{"formula": "wurtzite AlN co-doped with In (16.7% of cation sites) and Gd (16.7% of cation sites)", "case": "zero stress, single Al32In8Gd8N48 SQS, homogeneous polarization switching via the nonpolar h-BN-like phase", "xc": "DFT (r2SCAN)", "remark": "not checked against measurements", "ferroelectric switching barrier [meV per formula unit]": 291.1, "energy of the switched state referenced to the as-built state, dopants staying on the same sites [meV per formula unit]": 0.0, "ferroelectric polarization P_s along c, half of the total reversal 2P_s [μC/cm2]": 117.1}
{"formula": "scandium-doped ZrO2 in the polar Pca2_1 phase, Sc on 12.5% of cation sites with compensating V_O on 3.12% of O sites", "case": "(001) film, -2% biaxial strain, one Zr28Sc4O62 SQS, lowest-barrier unconstrained switching path found, 32 f.u.", "xc": "HSE06 on r²SCAN+rVV10 geometries", "remark": "not checked against measurements; the polar phase is strongly distorted; the path passes a structure below both polar states; its saddle is one of uniform reversal", "ferroelectric switching barrier [meV per formula unit]": 8.0}
{"formula": "zinc-doped Hf0.5Zr0.5O2 in the polar Pca2_1 phase, Zn on 3.12% of cation sites with compensating V_O on 1.56% of O sites", "case": "(001) film, -2% biaxial strain, Zr16Hf15ZnO63 SQS cell, homogeneous polarization switching with polar and spacer layers interchanged", "xc": "DFT (r2SCAN)", "remark": "not checked against measurements", "ferroelectric switching barrier [meV per formula unit]": 63.3, "energy of the switched state referenced to the as-built state, dopants staying on the same sites [meV per formula unit]": 23.7, "ferroelectric polarization P_s along c, half of the total reversal 2P_s [μC/cm2]": 55.1}
{"formula": "wurtzite AlN co-doped with Zn (8.33% of cation sites) and Hf (8.33% of cation sites)", "case": "(0001) film, -2% biaxial strain, one Al40Zn4Hf4N48 SQS, lowest-barrier unconstrained switching path found, 48 f.u.", "xc": "DFT (r2SCAN)", "remark": "not checked against measurements", "ferroelectric switching barrier [meV per formula unit]": 90.2}